Compound & Space group & Case & Functional & Result \\
\hline
monoclinic zirconium oxide & P2₁/c & +2% uniaxial strain along [010], other dimensions held & SevenNet-l3i5+D3(BJ) (machine-learned potential) & energy relative to the unstrained cell 5.570 meV/atom; uniaxial stress, positive in tension 7.338 GPa \\
trigonal Al₃NP₂ & P3m1 & - & DFT-PBE & lowest optical phonon at the zone centre (negative if imaginary) 93.04 cm⁻¹ \\
HfZrTi2N4 & Pmmm & - & DFT-PBEsol & energy of formation -1.86 eV per atom \\
LiNb4O5F & P4/mmm & - & DFT-PBEsol & energy of formation -2.34 eV per atom \\
monoclinic KH₂PO₃Te & Cm & - & DFT (LDA) & volume 15.1 Å³ per atom \\
MnCoNi6 & P4/mmm & -0.8% biaxial strain in the (001) plane & DFT-PBEsol & net moment 1.07 μB per atom \\
rhombohedral La₂FeAlO₆ & R3̄ & -0.5% biaxial strain in the (0001) plane & MACE-MPA-0 (machine-learned potential) & energy relative to the unstrained cell 0.636 meV/atom; mean in-plane stress, positive in tension -1.737 GPa \\
rhombohedral anhydrous lithium hydroxide (LiOH) & R3m & -4.5% uniaxial strain along [0001], other dimensions held & DFT-PBEsol & mean distance to the nearest neighbour 1.287 Å \\